- the reaction CH2C(O)CHC(CH2)O* → CH2C(O)CHC(CH)O* + H* on Rh(111): harmonic transition-state theory on rev-vdW-DF2 (remark: this method missed its lab check on barriers) log10 of the rate constant of the forward reaction in s⁻¹ at 200 °C 3.2, log10 of the rate constant of the forward reaction in s⁻¹ at 300 °C 5.1, log10 of the rate constant of the forward reaction in s⁻¹ at 400 °C 6.4, log10 of the reverse rate constant in s⁻¹ at 300 °C, per site at unit coverages 7.8
- step Si3H8* + Br* → SiH3SiH2SiH2* + HBr* on the Si-terminated (112) facet of the tetragonal phase of MoSi2: harmonic transition-state theory on r²SCAN+rVV10//rev-vdW-DF2 (remark: the same calculation in rev-vdW-DF2 missed its lab check on barriers) common logarithm of the rate constant of the forward reaction in s⁻¹ per site, at 200 °C and unit coverages -0.8, common logarithm of the rate constant of the forward reaction in s⁻¹ per site, at 300 °C and unit coverages 1.4, common logarithm of the rate constant of the forward reaction in s⁻¹ per site, at 400 °C and unit coverages 3.0, log10 of the reverse rate constant in s⁻¹ at 300 °C, per site at unit coverages 7.0
- the reaction SiClCH3* → CH3* + SiCl* on Si-terminated Mo3Si(110): harmonic transition-state theory on optB88-vdW//rev-vdW-DF2 (remark: the same calculation in rev-vdW-DF2 missed its lab check on barriers) log10 of the rate constant of the forward reaction in s⁻¹ at 200 °C -1.0, log10 of the rate constant of the forward reaction in s⁻¹ at 300 °C 1.4, log10 of the rate constant of the forward reaction in s⁻¹ at 400 °C 3.1, log10 of the reverse rate constant in s⁻¹ at 300 °C, per site at unit coverages 2.9
- the reaction Al(C2H5)3Br* + TiBr3* → Al(C2H5)2Br* + Ti(C2H5)Br3* on Al-terminated γ-TiAl(110): harmonic transition-state theory on r²SCAN+rVV10//rev-vdW-DF2 (remark: the same calculation in rev-vdW-DF2 missed its lab check on barriers; the energy of spin polarization is rev-vdW-DF2's; the slab's lower magnetic state isn't used) common logarithm of the rate constant of the forward reaction in s⁻¹ per site, at 200 °C and unit coverages 8.4, common logarithm of the rate constant of the forward reaction in s⁻¹ per site, at 300 °C and unit coverages 8.9, common logarithm of the rate constant of the forward reaction in s⁻¹ per site, at 400 °C and unit coverages 9.3
- SiHSiH(a) → 2 SiH(a) over Ru(10-11): harmonic transition-state theory on r²SCAN+rVV10//rev-vdW-DF2 (remark: the same calculation in rev-vdW-DF2 missed its lab check on barriers; an adsorbate has partly split) log10 of the rate constant of the forward reaction in s⁻¹ at 200 °C 4.5, log10 of the rate constant of the forward reaction in s⁻¹ at 300 °C 5.9, log10 of the rate constant of the forward reaction in s⁻¹ at 400 °C 7.0
- reaction Ir(EtCp)(chd)* → Ir(cyclo[CH2CHCHCHCHCH])(EtCp)* + H* on Ir(111) precovered with 7.4 O per nm², 1.61 nm² cell, chd: 1,3-cyclohexadiene: harmonic transition-state theory on rev-vdW-DF2 (remark: this method missed its lab check on clean surfaces' barriers; includes a transfer of charge that depends on the cell, and is probably overstated; an adsorbed state may be short-lived; may be too fast, as any rise to the separated fragments isn't counted) log10 of the rate constant of the forward reaction in s⁻¹ at 200 °C 8.4, log10 of the rate constant of the forward reaction in s⁻¹ at 300 °C 9.1, log10 of the rate constant of the forward reaction in s⁻¹ at 400 °C 9.6
- N(CH3)2* + O* → CH3NCH2* + OH* on W(110): harmonic transition-state theory on r²SCAN+rVV10//rev-vdW-DF2 (remark: the same calculation in rev-vdW-DF2 missed its lab check on barriers) common logarithm of the rate constant of the forward reaction in s⁻¹ per site, at 200 °C and unit coverages -1.2, common logarithm of the rate constant of the forward reaction in s⁻¹ per site, at 300 °C and unit coverages 1.2, common logarithm of the rate constant of the forward reaction in s⁻¹ per site, at 400 °C and unit coverages 2.9, log10 of the reverse rate constant in s⁻¹ at 300 °C, per site at unit coverages 3.3
- NH3(ads) → NH2(ads) + H(ads) on Si-terminated NbSi2(10-12): harmonic transition-state theory on RPBE//rev-vdW-DF2 log10 of the rate constant of the forward reaction in s⁻¹ at 200 °C 1.9, log10 of the rate constant of the forward reaction in s⁻¹ at 300 °C 3.8, log10 of the rate constant of the forward reaction in s⁻¹ at 400 °C 5.1, log10 of the reverse rate constant in s⁻¹ at 300 °C, per site at unit coverages -2.3, log₁₀ of the surface reaction probability per collision from the gas phase at 300 °C -8.8
- N2O* → N2* + O* on Cu(111): harmonic transition-state theory on optB88-vdW//rev-vdW-DF2 (remark: the same calculation in rev-vdW-DF2 missed its lab check on barriers; the saddle is mainly another motion than the bond's breaking) log10 of the rate constant of the forward reaction in s⁻¹ at 200 °C 8.5, log10 of the rate constant of the forward reaction in s⁻¹ at 300 °C 8.9, log10 of the rate constant of the forward reaction in s⁻¹ at 400 °C 9.2, log10 of the reverse rate constant in s⁻¹ at 300 °C, per site at unit coverages -10.1, log₁₀ of the surface reaction probability per collision from the gas phase at 300 °C -3.6
- conversion of surface-bound SiCl3N(C(CH3)(NCH(CH3)2))(CH(CH3)2) to surface-bound SiCl2N(C(CH3)(NCH(CH3)2))(CH(CH3)2) plus one chlorine adatom on the nickel/silicon-terminated (111) face of NiSi: harmonic transition-state theory on optB88-vdW//rev-vdW-DF2 (remark: the same calculation in rev-vdW-DF2 missed its lab check on barriers; a lower, chelated state may have been missed) log10 of the rate constant of the forward reaction in s⁻¹ at 200 °C 5.9, log10 of the rate constant of the forward reaction in s⁻¹ at 300 °C 7.0, log10 of the rate constant of the forward reaction in s⁻¹ at 400 °C 7.8
- ligand detachment step on Al3Ta(110) with Al termination (Ta(CH3C(CH2)CH3)Cl4* → TaCl4* + CH3C(CH2)CH3*): harmonic transition-state theory on rev-vdW-DF2 (remark: this method missed its lab check on barriers) log10 of the rate constant of the forward reaction in s⁻¹ at 200 °C 8.8, log10 of the rate constant of the forward reaction in s⁻¹ at 300 °C 9.4, log10 of the rate constant of the forward reaction in s⁻¹ at 400 °C 9.9
- the reaction P2* → 2 P* on Si-terminated MnP-type RhSi(011) (axes b < a < c): harmonic transition-state theory on rev-vdW-DF2 (remark: this method missed its lab check on barriers) log10 of the rate constant of the forward reaction in s⁻¹ at 200 °C 9.3, log10 of the rate constant of the forward reaction in s⁻¹ at 300 °C 9.9, log10 of the rate constant of the forward reaction in s⁻¹ at 400 °C 10.4, log10 of the reverse rate constant in s⁻¹ at 300 °C, per site at unit coverages 8.6
- I loss from SiI3CH3* to give SiI2CH3* and I* on Si-terminated C49-TiSi2(021) (a axis shortest, b axis longest): harmonic transition-state theory on rev-vdW-DF2 (remark: this method missed its lab check on barriers) log10 of the rate constant of the forward reaction in s⁻¹ at 200 °C 12.1, log10 of the rate constant of the forward reaction in s⁻¹ at 300 °C 12.2, log10 of the rate constant of the forward reaction in s⁻¹ at 400 °C 12.2, log10 of the reverse rate constant in s⁻¹ at 300 °C, per site at unit coverages -0.4, log₁₀ of the surface reaction probability per collision from the gas phase at 300 °C -0.5
- the reaction NH3* + F* → NH2* + HF* on Co/Si-terminated CoSi(100): harmonic transition-state theory on RPBE//rev-vdW-DF2 common logarithm of the rate constant of the forward reaction in s⁻¹ per site, at 200 °C and unit coverages -0.9, common logarithm of the rate constant of the forward reaction in s⁻¹ per site, at 300 °C and unit coverages 1.5, common logarithm of the rate constant of the forward reaction in s⁻¹ per site, at 400 °C and unit coverages 3.2, log10 of the reverse rate constant in s⁻¹ at 300 °C, per site at unit coverages 10.2
- (CH3)3CNH2(ads) → (CH3)3CNH(ads) + H(ads) on Si-terminated Mo5Si3(110): harmonic transition-state theory on rev-vdW-DF2 (remark: this method missed its lab check on barriers) log10 of the rate constant of the forward reaction in s⁻¹ at 200 °C 6.1, log10 of the rate constant of the forward reaction in s⁻¹ at 300 °C 7.2, log10 of the rate constant of the forward reaction in s⁻¹ at 400 °C 8.0, log10 of the reverse rate constant in s⁻¹ at 300 °C, per site at unit coverages -0.9, log₁₀ of the surface reaction probability per collision from the gas phase at 300 °C -1.8
- reaction Mo(C2H4)Cp2Cl* → MoCp2Cl* + C2H4* on Mo(110): harmonic transition-state theory on rev-vdW-DF2 (remark: this method missed its lab check on barriers) log10 of the rate constant of the forward reaction in s⁻¹ at 200 °C 7.7, log10 of the rate constant of the forward reaction in s⁻¹ at 300 °C 8.7, log10 of the rate constant of the forward reaction in s⁻¹ at 400 °C 9.3, log10 of the reverse rate constant in s⁻¹ at 300 °C, per site at unit coverages 8.6